Computed values

| crystal | method | remark | result |
|---|---|---|---|
| CH₂CC(ads) → CHCC(ads) + H(ads) on the Ru(0001) surface | harmonic transition-state theory on r²SCAN+rVV10//rev-vdW-DF2 | the same calculation in rev-vdW-DF2 missed its lab check on barriers | log10 of the forward rate constant in s⁻¹ at 200 °C 7.0; log10 of the forward rate constant in s⁻¹ at 300 °C 8.0; log10 of the forward rate constant in s⁻¹ at 400 °C 8.8; log10 of the backward rate constant in site⁻¹ s⁻¹ at 300 °C and unit coverages 6.3 |
| NH₃* + Br* → NH₂* + HBr* step on the (111) surface of Mo | harmonic transition-state theory on RPBE//rev-vdW-DF2 | - | 200 °C forward rate constant per site at unit coverages, log10(k/s⁻¹) -7.7; 300 °C forward rate constant per site at unit coverages, log10(k/s⁻¹) -4.2; 400 °C forward rate constant per site at unit coverages, log10(k/s⁻¹) -1.7; log10 of the backward rate constant in site⁻¹ s⁻¹ at 300 °C and unit coverages 11.0 |